MoSn2 in P6222, neutral Mo vacancy, 27-atom cell by DFT (LDA) -> mean outward NN displacement Δr around the defect -0.017 angstrom, maximum host-atom displacement 0.073 angstrom
ordered Na0.5Li0.5Ta0.5Nb0.5O3 in R3, neutral Li monovacancy, 40-atom simulation cell by DFT (PBEsol) -> mean outward NN displacement Δr around the defect 0.092 angstrom, maximum host-atom displacement 0.140 angstrom